Simulation summary

Task: estimate the r2SCAN+U result for tetragonal FK5Ni2O4 (P4/ncc).
Answer: crystal density 2.72 g/cm^3 and decomposition energy ΔE_d (compound minus competing phases) 40 meV per atom

Task: estimate the optB86b-vdW result for HfBeSn (P-6m2).
Answer: crystal density 9.76 g/cm^3, decomposition energy ΔE_d (compound minus competing phases) 184 meV per atom and density of states at the Fermi energy 0.13 per eV per atom